ilmenite CdSnO3 in R-3, wavelength: 405, thickness: 400, diameter: 20, bias: 0.8, gap: HSE06, bands: semilocal, shift: 0.08 by a photodiode's simulation (drift-diffusion from r²SCAN and HSE06, with an input set by hand) (remark: with an input set by hand) → photodiode 3 dB bandwidth 5.63 GHz, quantum efficiency at a wavelength of 405 nm 6 %, bandwidth × quantum efficiency 0.34 GHz, photodiode saturation current density 2330.7 A/cm²
scandium aluminate in P63cm, wavelength: 193, thickness: 2000, diameter: 50, bias: 3, gap: HSE06, bands: semilocal by a photodiode's simulation (drift-diffusion, with HSE06's gap and AMSET on r²SCAN's bands) → photodiode 3 dB bandwidth 1.46 GHz, quantum efficiency at a wavelength of 193 nm 80 %, bandwidth × quantum efficiency 1.16 GHz, photodiode saturation current density 551.2 A/cm²
BiAlTeCl4 in I-4 by a photodiode's simulation (drift-diffusion, with HSE06's gap and AMSET on r²SCAN's bands) → photodiode 3 dB bandwidth 0.029 GHz, bandwidth × quantum efficiency 0.03 GHz, photodiode saturation current density 1.8 A/cm², quantum efficiency at a wavelength of 193 nm 100 %
AgCdAlTe3 in Cm, wavelength: 540, thickness: 2000, diameter: 50, bias: 3, gap: HSE06, bands: semilocal by a photodiode's simulation (drift-diffusion, with HSE06's gap and AMSET on r²SCAN's bands) → photodiode 3 dB bandwidth 12.07 GHz, quantum efficiency at a wavelength of 540 nm 100 %, bandwidth × quantum efficiency 12.07 GHz, photodiode saturation current density 580.9 A/cm²
Ag2Al2TeSe3 in C2 by a photodiode's simulation (drift-diffusion, with HSE06's gap and AMSET on r²SCAN's bands) → photodiode 3 dB bandwidth 11.50 GHz, bandwidth × quantum efficiency 11.50 GHz, photodiode saturation current density 486.5 A/cm², quantum efficiency at a wavelength of 355 nm 100 %
InSb3S6 in R3m by a photodiode's simulation (drift-diffusion, with HSE06's gap and carriers and r²SCAN+rVV10's spectrum) → photodiode 3 dB bandwidth 3.27 GHz, bandwidth × quantum efficiency 2.19 GHz, photodiode saturation current density 2037.7 A/cm², quantum efficiency at a wavelength of 980 nm 67 %
CaSnN2 in Pna21 by a photodiode's simulation (drift-diffusion, with HSE06's gap and AMSET on r²SCAN's bands) → photodiode 3 dB bandwidth 8.45 GHz, bandwidth × quantum efficiency 8.45 GHz, photodiode saturation current density 541.5 A/cm², quantum efficiency at a wavelength of 248 nm 100 %
Ba2Mg(BO3)2 in R-3m by a photodiode's simulation (drift-diffusion, with HSE06's gap and AMSET on r²SCAN's bands) (remark: for evenly absorbed light, since the calculation absorbs none) → photodiode 3 dB bandwidth 1.93 GHz, photodiode saturation current density 939.1 A/cm²